Simulation summary

orthorhombic InGaAlP3 (010) surface in Imm2, no. 44, 6.0 Å thick film; HSE06@PBE; theoretical min. direct gap 1.507 eV
orthorhombic CoNiB in Ima2, no. 46; GGA-PBEsol; lattice parameter along the a axis 4.159 angstrom; lattice parameter b 4.917 angstrom; c lattice constant 4.922 angstrom; crystal density 8.477 g/cc; mean NN distance 2.092 angstrom; closest atom–atom distance 2.079 angstrom
orthorhombic Hf2NbN3 (001) surface in Immm, no. 71, 14.2 Å thick film; GGA-PBEsol; surface energy per unit area 2.96 J/m²
trigonal HfWC (11-20) surface in P3m1, no. 156, 6.2 Å thick film; GGA-PBE; workfunction 3.39 eV